MoMgLa2O6 (P-1) | r2SCAN+U | volume 12.7 Å³ per atom
B2 zirconium cobalt (Pm-3m) | r2SCAN meta-GGA | rms displacement along one axis at 0 K (Zr) 0.036 Å | rms displacement along one axis at 0 K (Co) 0.043 Å
CdCu2SiSeS3 (Cm), mobile holes (h⁺) | r2SCAN + SOC (remark: The undoped crystal's own electrons and holes change the coefficient by 10 μV/K or more up to 10¹⁸ per cm³ at 900 K, and the second set's often at heavier doping and lower temperature too. Those values hang on the gap, and on giving electrons and holes the same relaxation time. r2SCAN usually makes a gap too narrow. HSE06 gives these bands a gap of 2.08 eV) | Seebeck coefficient at 600 K (doping 1e+18 per cm³) 757 μV/K | Seebeck coefficient at 600 K (doping 1e+19 per cm³) 559 μV/K | Seebeck coefficient at 600 K (doping 1e+20 per cm³) 364 μV/K | Seebeck coefficient at 600 K (doping 1e+21 per cm³) 185 μV/K
NaLiNiPO4F (P21/c) | r2SCAN+U | vibrational free energy (50 K) 78 meV/atom | vibrational free energy (100 K) 77 meV/atom | vibrational free energy (200 K) 69 meV/atom | vibrational free energy (298 K) 54 meV/atom | vibrational free energy (600 K) -26 meV/atom | vibrational free energy (1000 K) -186 meV/atom
Cu2Nd4O7 (C2/m), n-type carriers | r2SCAN + SOC | Seebeck coefficient at 900 K (doping 1e+18 per cm³) -555 μV/K | Seebeck coefficient at 900 K (doping 1e+19 per cm³) -358 μV/K | Seebeck coefficient at 900 K (doping 1e+20 per cm³) -179 μV/K | Seebeck coefficient at 900 K (doping 1e+21 per cm³) -93 μV/K
ZnInCrS4 (Imma), at 300 K | r2SCAN meta-GGA | median free path (heat carriers) 160 nm | median speed (heat carriers) 2.8 km/s | median lifetime (heat carriers) 44 ps
In2Mg3S6 (R3) | r2SCAN+rVV10 and r2SCAN (remark: signs depend on the cell's orientation) | piezoelectric strain coefficient (d11) -0.4 pC/N | piezoelectric strain coefficient (d14) 1.8 pC/N | piezoelectric strain coefficient (d15) -11.0 pC/N | piezoelectric strain coefficient (d22) 0.0 pC/N | piezoelectric strain coefficient (d31) -7.9 pC/N | piezoelectric strain coefficient (d33) 15.1 pC/N
OsTe2 (Pnnm), electrons | HSE06 + SOC | Seebeck coefficient at 900 K (doping 1e+18 per cm³) -592 μV/K | Seebeck coefficient at 900 K (doping 1e+19 per cm³) -411 μV/K | Seebeck coefficient at 900 K (doping 1e+20 per cm³) -226 μV/K | Seebeck coefficient at 900 K (doping 1e+21 per cm³) -117 μV/K